r2SCAN meta-GGA gives CoCe2Si3 in P6/mmm a Ce 5d electron count per atom (filled states) of 2.4, an occupied Ce 5d band center relative to the Fermi level of -2.43 eV, a Ce 4f electron count per atom (filled states) of 1.1, an occupied Ce 4f band center relative to the Fermi level of -0.42 eV, a Co 3d electron count per atom (filled states) of 8.0 and an occupied Co 3d band center relative to the Fermi level of -1.60 eV.

r2SCAN meta-GGA gives BiCu2O6As in Pnma an energy above hull (E_hull) of 18 meV/atom, a cohesion energy of 4.15 eV/atom, a density of 6.78 g/cm3 and an energy of formation including the spin-orbit interaction of -1.101 eV/atom.

r2SCAN+rVV10 predicts that strontium hafnium sulfide in R-3 has an effective mass of electrons of 1.10 m₀.

r2SCAN+rVV10 shifted to the HSE06 gap predicts that C10H18O6 in P21/c has a direct absorption onset at α = 1 μm⁻¹ of 7.59 eV, a calculated absorption threshold measured from the band-gap energy of 0.16 eV, a direct absorption onset at α = 10 μm⁻¹ of 8.24 eV, an absorption coefficient at 589 nm from direct transitions of 0.00 per μm and an ideal solar cell efficiency for a 0.5 μm thick absorber with direct absorption only of 0.0 %.